DFT results

Calculations on a single Mg adatom at an A step (with a square microfacet) of Re(0001) with transition-state theory on RPBE with r2SCAN+rVV10's prefactor (remark: the same calculation in r2SCAN+rVV10 missed its lab check on barriers) yield a rate per path of hopping along the step's foot (25 °C) of 2.3e+08 s⁻¹, a rate per path of hopping along the step's foot (100 °C) of 1.7e+09 s⁻¹, a rate per path of hopping along the step's foot (250 °C) of 1.7e+10 s⁻¹ and a rate per path of hopping along the step's foot (400 °C) of 5.9e+10 s⁻¹. With rev-vdW-DF2, we obtain for AlI₃ on NiAl(110) with mixed Al/Ni termination and a Me-amd precoverage of 3.0 per nm² (1.64 nm² cell, Me-amd: N,N'-dimethylacetamidinate) (remark: this method missed its lab check on clean surfaces; a pose with a barely broken bond is lower; an adsorbed state may be short-lived; it may split as it lands) an adsorption energy (negative if bound) of -0.55 eV. Calculations on a Si-centred dangling bond with O₂Si back-bonds near the interface of SiO₂ grown on Si(110) (1.4 Å into the amorphous SiO2 from interface 1, total charge 0, reaction: Si-H + HCl → Si-Cl + H2) with r2SCAN+rVV10 + transition-state theory with a kT/h prefactor (remark: one path at one site in one model; not checked against measurements) yield a log10 of the zero-point-corrected forward rate per second (at 125 °C) of -2.3 and a log10 of the zero-point-corrected forward rate per second (at 400 °C) of 4.1. Calculations on Y on Al's site next to a vacancy of Al in α-Al2O3 (R-3c) (charge 0, spin 1/2, about C1 symmetry, nucleus: Al with 6 O at 1.82 to 2.00 Å, 1.87 Å from the atom with the most spin) with DD-PBE0 on HSE06 geometries (remark: a lower, rearranged state exists) yield a quadrupole coupling eQVzz/h of ²⁷Al of -2.72 MHz and a net spin on the atom (in its Voronoi cell) of -0.007 electrons.